First-principles data

monoclinic C₁₂H₁₆CaCl₂N₄O₄ in C2/c; r2SCAN+rVV10 shifted to the HSE06 gap; n(0): 1.71; clamped-ion dielectric permittivity ε(∞): 2.93; n(589 nm): 1.75; optical anisotropy Δn in the long-wavelength limit: 0.240; double refraction for 589 nm light: 0.266; νd: 27
orthorhombic BaPdCl₄ in Pbcn; r2SCAN+rVV10 shifted to the HSE06 gap; n(0): 1.92; clamped-ion dielectric permittivity ε(∞): 3.68; n(589 nm): 1.98; optical anisotropy Δn in the long-wavelength limit: 0.243; double refraction for 589 nm light: 0.290; νd: 20